Calculated properties

At the LAK + Landauer transport level, the Σ67 (972)[-111] symmetric tilt grain boundary in fcc Ir (remark: the same calculation in r2SCAN missed its lab check) shows a RA of 0.509 fΩ m², a R̄ of 50.3 % and a Landauer conductance per unit area of 0.9866 ×10¹⁵ S/m².

At the LAK + Landauer transport level, the Σ29 (423)[11-2] symmetric tilt grain boundary in fcc Cu (remark: the same calculation in r2SCAN missed its lab check) shows a RA of 0.261 fΩ m², a R̄ of 22.7 % and a Landauer conductance per unit area of 0.8711 ×10¹⁵ S/m².

According to PBEsol + Landauer transport, the Σ11 (332)[1-10] symmetric tilt grain boundary in CsCl-type NiAl (remark: the same calculation in r2SCAN missed its lab check on pure metals' clean boundaries) has a RA of 0.774 fΩ m², a R̄ of 45.4 % and a Landauer conductance per unit area of 0.5866 ×10¹⁵ S/m².

According to PBEsol + Landauer transport, the asymmetric 61.9° grain boundary (1 -5 5)/(-7 -1 1) (Σ17) in L12 Al3Sc (remark: the same calculation in r2SCAN missed its lab check on pure metals' clean boundaries; may depend on the cell's size; a form of nearly equal energy has another resistance) has a RA of 1.75 fΩ m², a mean electron reflectivity seen from the (1 -5 5) grain of 49.8 %, a mean electron reflectivity seen from the (-7 -1 1) grain of 50.5 % and a Landauer conductance per unit area of 0.2859 ×10¹⁵ S/m².

According to PBEsol + Landauer transport, the interphase boundary between the (110) faces of bcc molybdenum and CsCl-structure RuAl (layers bottom-up, 4:2 surface cells, max. strain 2.8%, close-packed directions parallel) (remark: the same calculation in r2SCAN missed its lab check on sharp joins of pure metals; an idealized interface) has a RA of 2.62 fΩ m², a ⟨R⟩ for electrons impinging from the bottom Mo lead of 76.8 %, a mean backscattering probability for electrons from the upper RuAl of 77.4 % and a Landauer conductance per unit area of 0.2944 ×10¹⁵ S/m².

At the r2SCAN + Landauer transport level, the CsCl-type RuAl Σ3 (22-1)/(001)[1-10] asymmetric tilt boundary (remark: this method missed its lab check on pure metals' clean boundaries) shows a RA of 1.75 fΩ m², a mean electron reflectivity seen from the (22-1) grain of 71.1 %, a mean electron reflectivity seen from the (001) grain of 68.5 % and a Landauer conductance per unit area of 0.3987 ×10¹⁵ S/m².

At the PBEsol + Landauer transport level, WSi2 (C11b) (212) twin boundary (remark: the same calculation in r2SCAN missed its lab check on pure metals' clean boundaries; sensitive to the cell, as the crystal has few channels) shows a RA of 14.3 fΩ m², a R̄ of 68.6 % and a Landauer conductance per unit area of 0.04800 ×10¹⁵ S/m².

According to PBEsol + Landauer transport, the L12 Al3Sc(111) / C11b WSi2(110) junction (listed from the bottom up, matched at 4:7 surface cells, strained by up to 2%, each crystal's close-packed rows turned from the last one's by 10°) (remark: the same calculation in r2SCAN missed its lab check on sharp joins of pure metals; an idealized interface; sensitive to the cell, as the crystal has few channels) has a RA of 7.32 fΩ m², an average reflected fraction of electrons incident from the lower Al3Sc crystal of 84.4 %, a mean backscattering probability for electrons from the upper WSi2 of 39.1 % and a Landauer conductance per unit area of 0.08435 ×10¹⁵ S/m².